DFT results

rhombohedral ordered In1.5Al0.5O3 [R3] was studied in LDA, where its theoretical smallest valence-to-conduction band gap at the same k-point equals 1.814 eV.

Within LDA, B2 LiAu is found to have a mean atomic volume of 13.6 A^3/atom.

When ZnGeN2 (Pna21) is measured, the refractive index is 2.34 (film, at 632.8 nm, in the basal plane, TM guided mode, assumed to be n_y). Within PBEsol, orthorhombic ZnGeN2 [Pna21] is found to have a lowest optical-branch frequency at the BZ center (negative for an imaginary mode) of 125.4 cm⁻¹, an average ε∞ of 6.013 and a polarization-averaged long-wavelength refractive index of 2.452.

trigonal Zr3Si5C8 [P3m1] (-1% uniaxial strain along [0001]) was studied in RPBE, where its electron band mass equals 0.93 m_0.

monoclinic InY3Al2N6 [Cm] was studied in PBEsol, where its harmonic mean of the directional hole effective masses equals 0.685 m_0.

Within r2SCAN+SOC, a sheet of Zr2S2SeTe is found to have a VBM depth below vacuum of 5.17 eV.

monoclinic WTi3Si3Ge [Pm] (+2.4% biaxial strain in the (001) plane) was studied in r2SCAN, where its a-axis length equals 5.010 Å, its b equals 3.090 Å, its lattice constant c equals 7.972 Å, its crystal density equals 6.515 g/cm3, its mean nearest-neighbour distance equals 2.608 Å and its minimum first-shell distance around Si equals 2.578 Å.

Within PBE, tetragonal Ga2AlAs3 [P-4m2] (P-4m2 order with 44% unlike pairs) is found to have a theoretical VBM–CBM gap of 0.82 eV.